Calculated properties

formula; symmetry; case; method; remark; result
Mn2LaSi2 (101) surface; I4/mmm; 11.3 Å film; PBE; -; "mean nearest-neighbour (NN) spacing 2.499 Å; film thickness (nucleus to nucleus) 10.17 Å; minimum nearest-neighbour distance 2.320 Å"
NbTi2CN2 (010) surface; Imm2; 8.6 Å film; r2SCAN; -; "mean nearest-neighbour (NN) spacing 2.056 Å; film thickness (nucleus to nucleus) 6.663 Å; minimum nearest-neighbour distance 1.964 Å"
V2CO (11-20) surface; R-3m; 7.3 Å film; PBEsol; -; "mean nearest-neighbour (NN) spacing 1.965 Å; film thickness (nucleus to nucleus) 6.155 Å; minimum nearest-neighbour distance 1.917 Å"
NiMgO2 (11-20) surface; R-3m; 8.9 Å film; PBEsol; -; "mean nearest-neighbour (NN) spacing 2.020 Å; film thickness (nucleus to nucleus) 7.289 Å; minimum nearest-neighbour distance 1.942 Å"
InGaN2; P3m1; (11-20) surface, 8.4 Å film; PBEsol; -; "mean nearest-neighbour (NN) spacing 1.957 Å; film thickness (nucleus to nucleus) 7.047 Å; minimum nearest-neighbour distance 1.849 Å"
FeB-type MnB; Pnma; (001) surface, 4.1 Å film; PBE; doubtful; "mean nearest-neighbour (NN) spacing 1.880 Å; film thickness (nucleus to nucleus) 2.952 Å; minimum nearest-neighbour distance 1.655 Å"
FeB-type TiSi (001) surface; -; 12.4 Å film; PBEsol; -; "mean nearest-neighbour (NN) spacing 2.450 Å; film thickness (nucleus to nucleus) 11.58 Å; minimum nearest-neighbour distance 2.369 Å"
ZnHgCd3Te5 (11-20) surface; R3m; 9.2 Å film; PBE; -; "mean nearest-neighbour (NN) spacing 2.765 Å; film thickness (nucleus to nucleus) 7.632 Å; minimum nearest-neighbour distance 2.623 Å"
Ba2CdAs2; Cmc21; (100) surface, 6.8 Å film; PBEsol; -; "mean nearest-neighbour (NN) spacing 2.837 Å; film thickness (nucleus to nucleus) 6.096 Å; minimum nearest-neighbour distance 2.539 Å"
Rh; -; film with its surfaces parallel to the (111) planes, about 11 Å thick, with Ni for the outermost Rh; PBEsol; -; "mean nearest-neighbour (NN) spacing 2.549 Å; z_max − z_min of the atomic positions 8.328 Å; separation between a replacement atom and the closest atom in the rest of the thin film 2.520 Å"
Cu3AuOS (11-20) surface; R3m; 6.6 Å film; PBE; -; "mean nearest-neighbour (NN) spacing 2.008 Å; film thickness (nucleus to nucleus) 4.278 Å; minimum nearest-neighbour distance 1.923 Å"
Ga2CO (11-20) surface; P3m1; 10.0 Å film; PBE; -; "mean nearest-neighbour (NN) spacing 1.946 Å; film thickness (nucleus to nucleus) 8.711 Å; minimum nearest-neighbour distance 1.905 Å"
AlGaNP (11-20) surface; P3m1; 10.6 Å film; PBE; -; "mean nearest-neighbour (NN) spacing 2.000 Å; film thickness (nucleus to nucleus) 9.945 Å; minimum nearest-neighbour distance 1.807 Å"
ScSrSi4 (100) surface; I-4m2; 6.3 Å film; r2SCAN; -; "mean nearest-neighbour (NN) spacing 2.529 Å; film thickness (nucleus to nucleus) 4.460 Å; minimum nearest-neighbour distance 2.246 Å"
TiCr2S4 (001) surface; C2/m; 10.6 Å film; PBEsol; -; "mean nearest-neighbour (NN) spacing 2.309 Å; film thickness (nucleus to nucleus) 8.006 Å; minimum nearest-neighbour distance 2.163 Å"
BiLa2 (100) surface; I4/mmm; 4.6 Å film; PBEsol; -; "mean nearest-neighbour (NN) spacing 3.258 Å; film thickness (nucleus to nucleus) 2.832 Å; minimum nearest-neighbour distance 3.225 Å"